Computed values

compound	system	method	remark	Si–O distance for the bond formed in the reaction, in the product [Å]
amorphous SiO2 with 4.1 OH per nm²	reaction O-H* + (O)2Si(SiCl3)Cl* → (O)3Si(SiCl3)* + HCl (later ligand exchange; following O-H* + Si2Cl6 → O-Si(SiCl3)Cl2* + HCl and then O-H* + O-Si(SiCl3)Cl2* → (O)2Si(SiCl3)Cl* + HCl; the grafted Si is bonded to two O of the surface; SiCl3 = trichlorosilyl), 1.45 nm² cell	r2SCAN+rVV10	may be largely strain; one patch of a glass that a learned potential made	1.70